Q: What does ωB97M-V/SMD//B3LYP-D4 give for the aqueous cleavage of the Si-N bond of Si(NH2)2F-NHSiH3 (a cluster model of silicon nitride) by acid hydrolysis with H3O⁺ (4 further explicit waters, etchant at 1 mol/L, associative path) (remark: this method missed its lab check; a structure keeps a stray imaginary mode)?
A: The electronic energy of the second intermediate relative to the separated reactants (adduct) is -96.8 kJ/mol.